## tetragonal Au8Ti (No. 139)
PBEsol results
volume per atom: 16.9 A^3/atom

## hexagonal Bi3Ga3Zr10 (No. 189), neutral gallium vacancy (VGa), 32-atom supercell, elemental reference states
PBEsol results
formation enthalpy: 3.77 eV

## tetragonal WNbGeSi3 (No. 99), neutral nitrogen interstitial defect (N_i), 24-atom supercell
MS-PBEl results
density of states within about 0.4 eV of the Fermi energy: 0.319 states/eV per atom

## α-Sr2VO4 (I4/mmm)
PBEsol results
density of states within about 0.4 eV of the Fermi energy: 0.294 states/eV per atom
spin polarization ratio near the Fermi energy: 70.37 %
largest local spin magnetic moment μ_spin: 0.595 Bohr magnetons

## Fe6Al2B (P-62m), neutral Al-on-Fe antisite (13-fold site), 27-atom cell
PBEsol+DMFT results
largest lasting magnetic moment of any d shell in the paramagnetic regime: 1.826 Bohr magnetons
max. d-shell μ_inst: 2.296 Bohr magnetons

## monoclinic SnGe5 (No. 11)
PET-OMAD-S (machine-learned potential) results
volume per atom: 24.7 A^3/atom

## NiCo4, (110)-cut slab, thickness ≈ 8 Å, indexed as {210} in the underlying cubic cell
r2SCAN results
density of states within about 0.2 eV of the Fermi energy: 0.740 states/eV per atom
spin polarization ratio near the Fermi energy: -65.23 %
largest local spin magnetic moment μ_spin: 2.121 Bohr magnetons

## monoclinic Cd6S5Se (No. 10), bromine replacing sulfur (BrS) (site 3 of 3), 1 out of 10
r2SCAN results
cell parameter a: 6.771 angstrom
b: 3.914 angstrom
length of lattice vector c: 9.591 angstrom
⟨dNN⟩ (dopant site, 6-fold coordination): 2.943 angstrom
volume change per atom: 2.187 %

## rhombohedral ScRbTe2 (No. 166)
LDA results
electron effective mass m*: 0.63 mₑ

## Hg5S2Te3 (F222), Bi substituting for Te (site 1 of 2), 1 in 9
HSE06 results
theoretical HOMO-LUMO energy gap ΔEHL: 0.000 eV

## tetragonal W2B (No. 140), manganese replacing tungsten (MnW), x_Mn = 25%
r2SCAN results
density of states within about 0.4 eV of the Fermi energy: 0.408 states/eV per atom
spin polarization ratio near the Fermi energy: -7.65 %
net spin magnetic moment per cell: 2.394 Bohr magnetons
largest local spin magnetic moment μ_spin: 2.723 Bohr magnetons

## trigonal Hf3Sc2N4 (No. 164)
PBEsol results
density of states within about 0.4 eV of the Fermi energy: 0.328 states/eV per atom